[r2SCAN] beta-Ga2O3 in C2/m, #12, O-Zr pair (O_i–Zr_Ga), charge +1, on the Ga site with 6 O at 1.94 to 2.07 Å and the O site with 3 Ga at 1.84 to 1.94 Å, atom: Ga with 5 O at 1.82 to 2.05 Å, 2.1 Å from the defect: QTAIM atomic charge of Ga in the ground state = 1.96 e, change in Ga Bader charge relative to the perfect crystal = 0.05 e
[r2SCAN] zinc-blende GaP, vacancy-N pair (VGa–NP), charge -3: ⟨q_Bader⟩ over 3 Ga atoms at 2.5 Å from the defect centre = 1.03 e, ⟨q_Bader⟩ over 3 P atoms at 2.9 Å from the defect centre = -0.68 e, ⟨q_Bader⟩ over 6 Ga atoms at 4.0 Å from the defect centre = 0.77 e, ⟨q_Bader⟩ over 3 P atoms at 4.7 Å from the defect centre = -0.82 e
[r²SCAN on r²SCAN+rVV10 geometries] bare, unpassivated (10-10) GaN, surface Ga atom (bonded to 3 N, and to N of the adsorbate; 0.1 Å below the adsorbate-free surface's top heavy atom; one of 2 alike) beside reacted SiH(NMe2)3 (split into C4H13N2Si (on Ga and N) and C2H6N (on Ga)), coverage 1.01 per nm² (remark: other products may be lower): atoms-in-molecules (AIM) charge on Ga in the ground state = 1.61 e, Bader charge of Ga with the core hole (hole charge included) = 1.92 e, range (max − min) of Ga 2p3/2 shifts over like atoms in the initial-state approximation = 0.09 eV
[r2SCAN] Ta2C in P-3m1, #164, interstitial Ga (Ga_i) diffusion: Q_Bader(Ga), lowest-energy state = -0.83 e, local magnetic moment on Ga in the most stable configuration = 0 Bohr magnetons, ΔV_rel (ground state) = 14.9 Å^3, shortest Ga-Ta distance in the lowest-energy state = 2.37 Å, shortest Ga-C distance in the lowest-energy state = 2.49 Å
[r2SCAN] TaC in Fm-3m, #225, additional atom of gallium, having taken the site of one C, which it pushed off: Ga Bader charge = -0.54 e, Ga magnetic moment = 0 Bohr magnetons, Ω_rel = 20.1 Å^3, shortest Ga-C interatomic distance = 1.91 Å, shortest Ga-Ta interatomic distance = 2.42 Å
[r2SCAN] HfN in Fm-3m, #225, Ga substituting for Hf at the cation-centred (111) coherent twin boundary: net atomic charge of Ga from Bader analysis, site nearest the fault plane = 0.38 e, distance between gallium and its closest atom, for Ga on the site nearest the fault plane = 2.477 Å, Bader charge of Ga far from the fault = 1.59 e, shortest interatomic distance to Ga at a site far from the fault = 2.174 Å, relaxation volume far from the fault = -2.3 Å^3
[r2SCAN] zinc-blende GaAs, O-Ga pair (OAs–GaAs), charge -1: Bader charge of one Ga atom 1.8 Å from the defect center = 0.39 e, Bader charge of one Ga atom 2.2 Å from the defect center = -0.06 e, ⟨q_Bader⟩ over 2 Ga atoms at 2.8 Å from the defect centre = 0.90 e, ⟨q_Bader⟩ over 2 Ga atoms at 3.2 Å from the defect centre = 0.45 e, Bader charge of one Ga atom 3.9 Å from the defect center = 0.91 e, ⟨q_Bader⟩ over 2 As atoms at 4.3 Å from the defect centre = -0.67 e
[r2SCAN] rutile TiO2 in P42/mnm, Ga on Ti's site next to Mg on Ti's site, charge -3, atom: Ga with 6 O at 1.93 to 2.00 Å, part of the defect: QTAIM atomic charge of Ga in the ground state = 2.02 e